Calculated properties

When ordered Si0.5Ge0.5C (Ama2) is calculated with rSCAN (remark: doubtful: it includes the strain energy of another functional's geometry), the energy of mixing from SiC and GeC in the Ama2 structure is 50.4 meV/atom.